bare Cu(100) versus methylated amorphous SiO2 (a model of SiOCH), with 2.8 Si-CH3 and 1.4 OH per nm², initial uptake of bis(ethylcyclopentadienyl)ruthenium with no inhibitor, precursor at 10 Pa; transition-state theory on r²SCAN+rVV10 (no better than guessing on published processes) (remark: this method missed its lab check on sticking probabilities; first steps on ideal surfaces, not a film's selectivity; one patch of a glass that a learned potential made; the limits are for a further step that takes 1 s or no time; the slab may have a lower form; this approach missed its lab check on selectivity; uptake on Cu(100) may be too high; uptake on SiOCH may be too high); lower bound on log10 of the ratio of uptake rates, Cu(100) to SiOCH, at 150 °C 17.1; upper limit of the log10 uptake-rate ratio Cu(100)/SiOCH at 150 °C 22.8